Computed values

Calculations on conduction electrons in AlMgS₇Y₃ (space group P6₃, no. 173) with r²SCAN + spin-orbit coupling yield a peak τ-scaled power factor σS²/τ at 300 K of 12 ×10¹⁰ W/(m K² s), a peak τ-scaled power factor σS²/τ at 600 K of 16 ×10¹⁰ W/(m K² s) and a peak τ-scaled power factor σS²/τ at 900 K of 18 ×10¹⁰ W/(m K² s).